Simulation summary

Crystal, Space group, System, Method, Heat of solution of Ga [eV], Heat of solution of Ga at saturation [eV], Change of volume by one atom of Ga [Å³]
monoclinic Co3FeB4, Pm, single gallium impurity atom, r²SCAN, 1.43, 1.49, 2.9
Co21Sn2B6, Fm-3m, dilute Ga solute, r²SCAN, -0.46, -0.08, 2.2
hexagonal VHfB4, P6/mmm, single gallium impurity atom, r²SCAN, 1.82, 1.82, -2.0
Y2CuGe3, Fmmm, dilute Ga solute, r²SCAN, -0.26, -0.10, 1.0
FeCo2B, Pnma, dilute Ga solute, r²SCAN, 0.21, 0.83, 1.5